Simulation summary

## monoclinic HfO2(001) hydroxylated to 7.6 bridged OH groups/nm², C atom (bonded to H, 2 C and Hf) of intact adsorbed HfCp(NMe2)3, coverage = 0.95/nm2
r2SCAN on r2SCAN+rVV10 geometries results
remark: partly dissociated, with a bond stretched by over 18%; at best metastable, as a reacted form is lower
Bader charge of C (ground state): -0.22 e
Bader charge of C (with the core hole, counting its charge): -1.30 e
adsorbate's gain of Bader electrons with the core hole (which overstates the charge transfer): 0.13

## 4H-SiC, Cl_{C}–Ga_{Si} center, 4H polytype, -2 charge state, C site with 4 Si neighbors at 1.88–1.90 Å and Si site with 4 C neighbors at 1.88–1.89 Å
r2SCAN results
Bader charge of C (mean over 3 atoms 2.4 Å from the defect's centre): -2.53 e
Bader charge of Si (one atom 2.7 Å from the defect's centre): 2.77 e
Bader charge of Si (mean over 2 atoms 3.1 Å from the defect's centre): 1.92 e
Bader charge of Si (one atom 3.2 Å from the defect's centre): 2.80 e
Bader charge of C (one atom 3.3 Å from the defect's centre): -2.79 e
Bader charge of C (mean over 2 atoms 3.8 Å from the defect's centre): -2.84 e

## silanol-terminated SiO2 (α-cristobalite, (101) face) with 4.9 single ≡Si–OH sites per nm², C atom (in C10H28GeO2SbSi2; bonded to 3 H and C; one of 2 alike) of the adsorbed product of the step O-Ge(OEt)3* + Sb(SiMe3)3 → O-Ge(OEt)2(Sb(SiMe3)2)* + SiMe3(OEt) (earlier: Ge(OEt)4 binds at O-H and loses OEt as EtOH), coverage = 0.61/nm2
r2SCAN on r2SCAN+rVV10 geometries results
remark: the product may have lower forms
Bader charge of C (ground state): 0.04 e
range of the initial-state C 1s shifts over the like atoms (highest less lowest): 0.19 eV

## hydroxylated α-Al2O3(0001) surface with 15.3 bridging OH groups per nm², C atom (bonded to 3 H and C; one of 2 alike) of intact adsorbed Mg(EtCp)2, coverage = 0.73/nm2
r2SCAN on r2SCAN+rVV10 geometries results
remark: partly dissociated, with a bond stretched by over 18%
Bader charge of C (ground state): 0.00 e
Bader charge of C (with the core hole, counting its charge): -1.11 e
adsorbate's gain of Bader electrons with the core hole (which overstates the charge transfer): 0.07
range of the initial-state C 1s shifts over the like atoms (highest less lowest): 0.17 eV

## monoclinic ZrO2(-111) hydroxylated to 4.5 bridged OH groups/nm², C atom (bonded to 2 C and 2 Co) of intact adsorbed dicobalt hexacarbonyl tert-butylacetylene, coverage = 0.75/nm2
r2SCAN on r2SCAN+rVV10 geometries results
remark: at best metastable, as a reacted form is lower; less sure, as electrons probably drifted into a level that the hole pulls down
Bader charge of C (with the core hole, counting its charge): -1.20 e
adsorbate's gain of Bader electrons with the core hole (which overstates the charge transfer): 0.09